First-principles data

Task: estimate the harmonic transition-state theory on RPBE//rev-vdW-DF2 result for the reaction Zr(CH3)Cp2Cl* + H* → ZrCp2Cl* + CH4* on Al-terminated D023-ZrAl3(110) (remark: a lower minimum lies just before the saddle).
Answer: log10 of the forward rate coefficient in s⁻¹ per surface site at 200 °C, for unit coverages of the reactants 2.1, log10 of the forward rate coefficient in s⁻¹ per surface site at 300 °C, for unit coverages of the reactants 3.8 and log10 of the forward rate coefficient in s⁻¹ per surface site at 400 °C, for unit coverages of the reactants 5.1

Q: What does harmonic transition-state theory on rev-vdW-DF2 give for the reaction Ru(CH2CHCHCH2)(PhEt)* → Ru(PhEt)* + CH2CHCHCH2* on Ru(0001) precovered with 7.5 CO per nm² (1.59 nm² cell, PhEt: ethylbenzene) (remark: this method missed its lab check on clean surfaces' barriers; an adsorbate's ring lies on the surface, and has nearly left its metal; an adsorbed state may be short-lived; a lower path may have been missed; only an estimate, as no saddle converged; may be too fast, as any rise to the separated fragments isn't counted)?
A: The lg(k_fwd/s⁻¹) at 200 °C is -2.9, the lg(k_fwd/s⁻¹) at 300 °C is 0.7 and the lg(k_fwd/s⁻¹) at 400 °C is 3.2.

Q: What does harmonic transition-state theory on optB88-vdW//rev-vdW-DF2 give for the Ir–acac bond scission Ir(acac)* → Ir* + acac* on the (100) surface of iridium (acac: acetylacetonate) (remark: the same calculation in rev-vdW-DF2 missed its lab check on barriers; no saddle was found on the path)?
A: The lg(k_fwd/s⁻¹) at 200 °C is 6.2, the lg(k_fwd/s⁻¹) at 300 °C is 7.7, the lg(k_fwd/s⁻¹) at 400 °C is 8.7 and the 300 °C reverse rate constant per site at unit coverages, log10(k/s⁻¹) is 8.4.

Task: estimate the harmonic transition-state theory on rev-vdW-DF2 result for hydrogen atom transfer from adsorbed cyclo[CH2CH2CHCHCH] to the Al/Ru-terminated RuAl(110) surface to leave adsorbed cyclopentadiene (remark: this method missed its lab check on barriers).
Answer: lg(k_fwd/s⁻¹) at 200 °C 12.4, lg(k_fwd/s⁻¹) at 300 °C 12.5, lg(k_fwd/s⁻¹) at 400 °C 12.5 and 300 °C reverse rate constant per site at unit coverages, log10(k/s⁻¹) 7.4

Task: estimate the harmonic transition-state theory on rev-vdW-DF2 result for the elementary step TaF* → Ta* + F* on the Al-terminated Al3Ta(110) surface bearing 8.6 pre-adsorbed F per nm² (1.4 nm² cell) (remark: this method missed its lab check on clean surfaces' barriers; the surface itself rearranges; the layer rearranges into a higher form than its reference, and a lower one may exist; the barrier may be too high, as the path starts above the reactants' lowest state; the saddle has no imaginary mode on a rigid slab; may be too fast, as any rise to the separated fragments isn't counted).
Answer: lg(k_fwd/s⁻¹) at 200 °C -11.4, lg(k_fwd/s⁻¹) at 300 °C -7.2 and lg(k_fwd/s⁻¹) at 400 °C -4.3

Q: What does harmonic transition-state theory on rev-vdW-DF2 give for the reaction Hf(cyclo[CCHCHCHCH])Cp(NH)Cl* → HfCp(NH)Cl* + cyclo[CCHCHCHCH]* on Hf/N-terminated HfN(100) (remark: this method missed its lab check on barriers; DFT didn't follow the whole path)?
A: The lg(k_fwd/s⁻¹) at 200 °C is 2.5, the lg(k_fwd/s⁻¹) at 300 °C is 4.1, the lg(k_fwd/s⁻¹) at 400 °C is 5.3 and the 300 °C reverse rate constant per site at unit coverages, log10(k/s⁻¹) is 6.4.

Task: estimate the harmonic transition-state theory on RPBE//rev-vdW-DF2 result for the splitting of surface-bound Si2H6 into surface-bound SiH3SiH2 and H on the Ni/Si-terminated (111) face of NiSi already carrying 1.7 CH2CHCH2 adsorbates per square nanometer (1.16 nm² cell) (remark: an adsorbed state may be short-lived; it may split as it lands; the reactant is unbound in this method, so this means little).
Answer: lg(k_fwd/s⁻¹) at 200 °C 10.4, lg(k_fwd/s⁻¹) at 300 °C 10.6 and lg(k_fwd/s⁻¹) at 400 °C 10.6

Task: estimate the harmonic transition-state theory on r2SCAN+rVV10//rev-vdW-DF2 result for CNH* → CN* + H*, Al/Cu-terminated θ-CuAl2(101) (remark: the same calculation in rev-vdW-DF2 missed its lab check on barriers; a much lower path may exist).
Answer: lg(k_fwd/s⁻¹) at 200 °C 4.1, lg(k_fwd/s⁻¹) at 300 °C 5.9, lg(k_fwd/s⁻¹) at 400 °C 7.3 and 300 °C reverse rate constant per site at unit coverages, log10(k/s⁻¹) 1.3